DFT results

Task: estimate the r2SCAN+rVV10 result for monoclinic RbMgHgBr5 in #15.
Answer: average net Bader charge per Rb atom 0.86 e, average net Bader charge per Mg atom 1.72 e, average net Bader charge per Hg atom 0.71 e and average net Bader charge per Br atom -0.66 e

Task: estimate the r2SCAN meta-GGA result for orthorhombic Cu2SiS3 in #36.
Answer: average net Bader charge per Cu atom 0.55 e, average net Bader charge per Si atom 2.57 e and average net Bader charge per S atom -1.22 e

Task: estimate the r2SCAN meta-GGA result for monoclinic Fe4Rh2Pd2Pt in #12.
Answer: average net Bader charge per Fe atom 0.60 e, average net Bader charge per Rh atom -0.50 e, average net Bader charge per Pd atom -0.32 e and average net Bader charge per Pt atom -0.75 e

Q: What does r2SCAN+rVV10 give for rhombohedral Zr2CBi2 in #166?
A: The average net Bader charge per Zr atom is 1.62 e, the average net Bader charge per C atom is -2.22 e and the average net Bader charge per Bi atom is -0.51 e.

Task: estimate the r2SCAN meta-GGA result for ScOF in P21/c.
Answer: average net Bader charge per Sc atom 2.14 e, average net Bader charge per O atom -1.32 e and average net Bader charge per F atom -0.82 e

Task: estimate the r2SCAN meta-GGA result for Ag3VS4 in Pmn21.
Answer: average net Bader charge per Ag atom 0.50 e, average net Bader charge per V atom 1.61 e and average net Bader charge per S atom -0.77 e

Q: What does r2SCAN meta-GGA give for Ag2V2O7 in C2/c?
A: The average net Bader charge per Ag atom is 1.13 e, the average net Bader charge per V atom is 2.26 e and the average net Bader charge per O atom is -0.97 e.

Q: What does r2SCAN+rVV10 give for NaInGa2I4 in P2/m?
A: The average net Bader charge per Na atom is 0.87 e, the average net Bader charge per In atom is 0.61 e, the average net Bader charge per Ga atom is 0.56 e and the average net Bader charge per I atom is -0.65 e.

Task: estimate the r2SCAN meta-GGA result for monoclinic Hf2Nb4C3As3 in #15.
Answer: average net Bader charge per Hf atom 1.83 e, average net Bader charge per Nb atom 1.49 e, average net Bader charge per C atom -1.97 e and average net Bader charge per As atom -1.23 e

Q: What does r2SCAN meta-GGA give for orthorhombic Ba4Pt3Cu in #25?
A: The average net Bader charge per Ba atom is 1.19 e, the average net Bader charge per Pt atom is -1.37 e and the average net Bader charge per Cu atom is -0.65 e.

Q: What does r2SCAN meta-GGA give for tetragonal La8Ge5Si in #82?
A: The average net Bader charge per La atom is 1.40 e, the average net Bader charge per Ge atom is -1.86 e and the average net Bader charge per Si atom is -1.89 e.

Task: estimate the r2SCAN meta-GGA result for PbBiO2Br in Cmcm.
Answer: average net Bader charge per Pb atom 1.36 e, average net Bader charge per Bi atom 1.85 e, average net Bader charge per O atom -1.24 e and average net Bader charge per Br atom -0.73 e

Task: estimate the r2SCAN meta-GGA result for tetragonal KCdIn6 in #123.
Answer: average net Bader charge per K atom 0.78 e, average net Bader charge per Cd atom -0.21 e and average net Bader charge per In atom -0.09 e

Task: estimate the r2SCAN meta-GGA result for Hf3Ni2Cu3 in P-62m.
Answer: average net Bader charge per Hf atom 1.57 e, average net Bader charge per Ni atom -1.33 e and average net Bader charge per Cu atom -0.68 e

Task: estimate the r2SCAN meta-GGA result for tetragonal Ca2Zn4In3Ga in #115.
Answer: average net Bader charge per Ca atom 1.40 e, average net Bader charge per Zn atom -0.31 e, average net Bader charge per In atom -0.41 e and average net Bader charge per Ga atom -0.34 e

Q: What does r2SCAN+rVV10 give for Cs2PaI4Br2 in C2/m?
A: The average net Bader charge per Cs atom is 0.85 e, the average net Bader charge per Pa atom is 2.17 e, the average net Bader charge per I atom is -0.64 e and the average net Bader charge per Br atom is -0.66 e.

Q: What does r2SCAN+rVV10 give for hexagonal Ta6O13(TeO3)2 in #176?
A: The average net Bader charge per Ta atom is 3.08 e, the average net Bader charge per Te atom is 2.49 e and the average net Bader charge per O atom is -1.23 e.

Q: What does r2SCAN+rVV10 give for monoclinic EuSb2F12 in #5?
A: The average net Bader charge per Eu atom is 1.83 e, the average net Bader charge per Sb atom is 3.36 e and the average net Bader charge per F atom is -0.71 e.

Task: estimate the r2SCAN meta-GGA result for triclinic Au5Si in #1.
Answer: average net Bader charge per Au atom -0.23 e and average net Bader charge per Si atom 1.14 e

Task: estimate the r2SCAN meta-GGA result for tetragonal MnCo2GaN in #123.
Answer: average net Bader charge per Mn atom 0.85 e, average net Bader charge per Co atom 0.29 e, average net Bader charge per Ga atom 0.01 e and average net Bader charge per N atom -1.44 e

Q: What does r2SCAN+rVV10 give for tetragonal MgCd2ZnTe4 in #82?
A: The average net Bader charge per Mg atom is 1.60 e, the average net Bader charge per Cd atom is 0.61 e, the average net Bader charge per Zn atom is 0.62 e and the average net Bader charge per Te atom is -0.86 e.

Q: What does r2SCAN meta-GGA give for orthorhombic AgInSnS4 in #74?
A: The average net Bader charge per Ag atom is 0.47 e, the average net Bader charge per In atom is 1.45 e, the average net Bader charge per Sn atom is 1.68 e and the average net Bader charge per S atom is -0.90 e.

Task: estimate the r2SCAN meta-GGA result for tetragonal LaPd2As2 in #139.
Answer: average net Bader charge per La atom 1.62 e, average net Bader charge per Pd atom -0.35 e and average net Bader charge per As atom -0.46 e

Q: What does r2SCAN meta-GGA give for rhombohedral YZrP2 in #166?
A: The average net Bader charge per Y atom is 1.78 e, the average net Bader charge per Zr atom is 1.82 e and the average net Bader charge per P atom is -1.80 e.

Task: estimate the r2SCAN+rVV10 result for hexagonal Ac3AuSiS7 in #173.
Answer: average net Bader charge per Au atom -0.01 e, average net Bader charge per Ac atom 2.09 e, average net Bader charge per Si atom 2.70 e and average net Bader charge per S atom -1.28 e

Task: estimate the r2SCAN meta-GGA result for Y3Ag5Zn6 in Immm.
Answer: average net Bader charge per Y atom 1.71 e, average net Bader charge per Ag atom -0.83 e and average net Bader charge per Zn atom -0.16 e

Q: What does r2SCAN meta-GGA give for monoclinic Ho2Al3Si2 in #12?
A: The average net Bader charge per Ho atom is 1.36 e, the average net Bader charge per Al atom is 0.32 e and the average net Bader charge per Si atom is -1.85 e.

Task: estimate the r2SCAN+U+rVV10 result for monoclinic CsTlNiI4 in #11.
Answer: average net Bader charge per Cs atom 0.83 e, average net Bader charge per Tl atom 0.63 e, average net Bader charge per Ni atom 0.74 e and average net Bader charge per I atom -0.55 e

Q: What does r2SCAN meta-GGA give for orthorhombic ScMg5Pd2 in #71?
A: The average net Bader charge per Sc atom is 1.52 e and the average net Bader charge per Pd atom is -3.25 e.

Task: estimate the r2SCAN meta-GGA result for rhombohedral MgZr3Fe8 in #160.
Answer: average net Bader charge per Mg atom 1.55 e, average net Bader charge per Zr atom 1.31 e and average net Bader charge per Fe atom -0.69 e

Task: estimate the r2SCAN meta-GGA result for V9Ir in C2/m.
Answer: average net Bader charge per V atom 0.26 e and average net Bader charge per Ir atom -2.32 e

Q: What does r2SCAN meta-GGA give for monoclinic PbZnTi2O6 in #15?
A: The average net Bader charge per Pb atom is 1.47 e, the average net Bader charge per Zn atom is 1.35 e, the average net Bader charge per Ti atom is 2.27 e and the average net Bader charge per O atom is -1.23 e.